Computed values

Task: estimate the GW (G0W0@HSE06) result for CsCuSe [P63/mmc] (on the lattice of TlCuSe).
Answer: calculated smallest valence-to-conduction band gap at the same k-point 2.560 eV

Task: estimate the HSE result for Hg<sub>2</sub>Zn<sub>3</sub>Se<sub>4</sub>Te [R3m].
Answer: volume per atom 26.8 A^3/atom

Task: estimate the r²SCAN result for RbYO2 [P63/mmc] (at 10 GPa).
Answer: elastic tensor component C<sub>33</sub> 210.4 GPa, elastic tensor component C<sub>44</sub> 49.54 GPa, ν (Hill average) 0.292, longitudinal sound speed in the polycrystalline material 6.258 km/s, aggregate shear-wave velocity V<sub>S</sub> 3.393 km/s and Debye characteristic temperature from elastic data 451.6 K

Q: What does WC give for SrAuGa<sub>6</sub> intermetallic [P4/mmm]?
A: The near-Fermi-level density of states (DOS, window half-width ≈ 0.2 eV) is 0.291 states/eV per atom.